Calculated properties

PBEsol gives Be2Ir2Th (space group I4/mmm) a formation energy of -0.69 eV per atom. PBEsol predicts that ZrLiP8 (space group P-1) has a formation energy of -0.32 eV per atom. r2SCAN predicts that V2Mo2Os (space group R-3m) has a formation energy of -0.25 eV per atom. r2SCAN gives B2 LiMg (space group Pm-3m) a formation energy of -0.05 eV per atom. r2SCAN predicts that Hg3Bi2Se2Cl8 (space group C2/m) has a formation energy of -0.90 eV per atom. r2SCAN predicts that Al11CuO17 (space group P63/mmc) has a formation energy of -3.08 eV per atom. vdW-DF3-opt2 predicts that Cu2SeS (space group P-6m2) has a formation energy of -0.16 eV per atom. r2SCAN predicts that CdMgO2 (space group Fd-3m) has a formation energy of -2.05 eV per atom. r2SCAN+rVV10 gives CsMnP (space group P4/nmm) a formation energy of -0.69 eV per atom. r2SCAN+rVV10 gives K2TeOF4 (space group Cmcm) a formation energy of -2.48 eV per atom. r2SCAN predicts that BiLaO2Se (space group I4mm) has a formation energy of -2.22 eV per atom. r2SCAN+rVV10 gives In3AsSe3 (space group P3m1) a formation energy of -0.54 eV per atom. r2SCAN+rVV10 gives Zr3Cs2Se6 (space group Cm) a formation energy of -1.63 eV per atom. r2SCAN+rVV10 gives CsSbO2 (space group C2/c) a formation energy of -1.68 eV per atom. r2SCAN predicts that AcYSe2 (space group R3m) has a formation energy of -2.04 eV per atom. r2SCAN predicts that LiAlF4 (lithium tetrafluoroaluminate) (space group C2221) has a formation energy of -3.63 eV per atom.